* Ba3Ca [Fm-3m]: DFT (PBE) E$_f$ 0.03 eV atom⁻¹
* wurtzite gallium nitride [#186]: SevenNet-l3i5+D3(BJ) (machine-learned potential) E$_f$ -0.61 eV atom⁻¹ [experiment: formation enthalpy = -160 kJ/mol]